1. amorphous InGaZnO4 of low density (5.53 g/cm³), O atom (bonded to 1 In and 3 Zn; 3.67 Å from the defect) at interstitial H (charge -1; as a hydroxyl; nearest metals In at 2.5 Å, Ga at 2.5 Å, Ga at 2.6 Å, Zn at 2.6 Å and In at 3.1 Å): r²SCAN (remark: such values missed their lab check; a learned potential made the glass; metals trap two of the electrons, and in HSE06 such forms are almost never as stable as charge +1; includes a lasting rearrangement of the glass) nuclear quadrupole coupling constant C_Q of ¹⁷O 2.70 MHz, η (EFG) 0.58